Simulation summary

- amorphous InGaZnO4 of low density (4.75 g/cm³), O atom (bonded to 2 Ga and 1 Zn at 1.83 to 2.15 Å), defect-free, quenched sample 8: HSE06 on r2SCAN geometries (remark: such values missed their lab check; a learned potential made the glass; the sign means little, as η is near 1) oxygen-17 quadrupolar coupling C_Q -3.47 MHz
- amorphous In-Ga-Zn-O (In:Ga:Zn = 10:1:1), O atom (bonded to 2 In and 1 Ga; 3.18 Å from the defect) at an O vacancy (charge +2; the missing O was bonded to 3 In; nearest metals In at 2.3 Å, In at 2.5 Å, In at 3.0 Å, In at 3.2 Å and In at 3.5 Å): HSE06 on r2SCAN geometries (remark: such values missed their lab check; a learned potential made the glass) oxygen-17 quadrupolar coupling C_Q 5.51 MHz
- amorphous oxide of In and Zn in the atomic ratio 5:1, O atom (bonded to 4 In; 3.64 Å from the defect) at interstitial H (charge -1; as a hydroxyl; nearest metals In at 2.4 Å, In at 2.6 Å, In at 2.6 Å, In at 2.9 Å and In at 3.0 Å): LAK on r2SCAN geometries (remark: such values missed their lab check; a learned potential made the glass; it may ionize in a larger cell; metals trap two of the electrons, and in HSE06 such forms are almost never as stable as charge +1; includes a lasting rearrangement of the glass; the sign means little, as η is near 1) oxygen-17 quadrupolar coupling C_Q 2.34 MHz
- amorphous In-Ga-Zn-O (In:Ga:Zn = 2:1:1), O atom (bonded to 2 In, 1 Ga and 1 Zn; 3.98 Å from the defect) at interstitial H (charge -1; as a hydroxyl; nearest metals In at 2.5 Å, Zn at 2.6 Å, Ga at 2.6 Å, In at 2.6 Å and In at 3.0 Å): DFT (r2SCAN) (remark: such values missed their lab check; a learned potential made the glass; it may ionize in a larger cell; metals trap two of the electrons, and in HSE06 such forms are almost never as stable as charge +1; includes a lasting rearrangement of the glass; the sign means little, as η is near 1) oxygen-17 quadrupolar coupling C_Q 1.75 MHz, η (EFG) 0.99
- amorphous In-Ga-Zn oxide (In:Ga:Zn = 4:2:3), O atom (bonded to 1 In and 2 Ga; 3.34 Å from the defect) at an O vacancy (charge +2; the missing O was bonded to 2 In, 1 Ga and 1 Zn; nearest metals Zn at 2.0 Å, In at 2.2 Å, Ga at 2.3 Å, In at 2.6 Å and Zn at 3.1 Å): DFT (r2SCAN) (remark: such values missed their lab check; a learned potential made the glass) oxygen-17 quadrupolar coupling C_Q 6.41 MHz, η (EFG) 0.28
- amorphous In-Ga-Zn-O (In:Ga:Zn = 1:1:2), O atom (neighbours Zn at 1.89 Å (which has 4 O), Zn at 1.98 Å (3 O), Zn at 2.05 Å (4 O), Zn at 2.27 Å (4 O); 2.54 Å from the defect) at an O vacancy holding two H (charge 0; as two H on metals; the missing O was bonded to 1 In and 3 Zn; nearest metals Zn at 1.8 Å, In at 2.1 Å, Zn at 2.1 Å, Zn at 2.6 Å and Zn at 3.5 Å): HSE06 on r2SCAN geometries (remark: such values missed their lab check; a learned potential made the glass) oxygen-17 quadrupolar coupling C_Q 1.85 MHz, η (EFG) 0.43
- amorphous In-Ga oxide (In:Ga = 3:1), O atom (bonded to 3 In and 1 Ga; to 2 In and 1 Ga without the defect; 3.86 Å from the defect) at interstitial H (charge -1; as a hydroxyl; nearest metals Ga at 2.5 Å, In at 2.6 Å, In at 2.9 Å, Ga at 3.0 Å and In at 3.1 Å): HSE06 on r2SCAN geometries (remark: such values missed their lab check; a learned potential made the glass; metals trap two of the electrons, and in HSE06 such forms are almost never as stable as charge +1; the sign means little, as η is near 1) oxygen-17 quadrupolar coupling C_Q -3.57 MHz
- amorphous In-Ga-Zn-O (In:Ga:Zn = 2:2:1), O atom (bonded to 1 In and 2 Ga; 3.78 Å from the defect) at interstitial H (charge -1; as H on metal; nearest metals In at 2.0 Å, Ga at 2.1 Å, In at 2.2 Å, Ga at 2.6 Å and Ga at 3.0 Å): DFT (r2SCAN) (remark: such values missed their lab check; a learned potential made the glass; usually not the lowest form at this charge) oxygen-17 quadrupolar coupling C_Q 4.56 MHz, η (EFG) 0.69